First-principles data

hexagonal Eu3MnAlS7 in P63 by r²SCAN -> net magnetization 1.9 μB per atom
orthorhombic VPO4 (vanadium(III) phosphate) in Pnma by r²SCAN+U -> mean V spin magnetic moment including the spin polarization it induces 2 μ_B
tetragonal NbPd5Cu2 in I4/mmm by r²SCAN -> D(EF) 0.28 per eV per atom
orthorhombic Th2TiN4 in Cmce by r²SCAN -> cell volume per atom 14 Å3/atom